Calculated properties

HSE06 gives Ge_i migration in cuprite Cu2O (charge state 0) (remark: The lowest form's or the saddle's largest moves, in the smaller cell and then in HSE06, add up to over 0.8 Å, so HSE06's value is less sure) a 3D migration barrier of 0.62 eV.

r2SCAN predicts that a V_Se^{×} center in La4O4Se2S (space group Amm2) (Se-rich chemical potentials) has an unrelaxed formation energy E_f of 1.66 eV and a total magnetic moment change ΔM of 0.0 μB.

r2SCAN gives a V_Tl^{×} center in Tl2Li5 (space group R-3m) (Tl-rich chemical potentials) a defect formation energy of 1.23 eV.

r2SCAN predicts that Zn4NiSc5(001) (space group P4/mmm) (outermost layer Zn, subsurface Sc, Zn, Sc, Zn, Sc and Zn) has a workfunction of 4.20 eV.